Simulation summary

HSE06 hybrid DFT predicts that Na$_{2}$CoAlO$_{4}$ (space group P2/c, No. 13) has a calculated least direct gap of 4.58 eV.
r2SCAN meta-GGA predicts that Zr3O4NF (space group Amm2) has an energy of formation of -3.24 eV per atom.
r2SCAN meta-GGA gives U$_{3}$N$_{5}$ (space group C2/c, No. 15) a volume of 14.4 Å³ per atom.
r2SCAN meta-GGA gives HfGe$_{2}$N$_{4}$ (space group P2/m, No. 10) a density of 7.42 g/cm³, an energy above competing phases of 49 meV/atom and a cohesive energy of 5.44 eV/atom.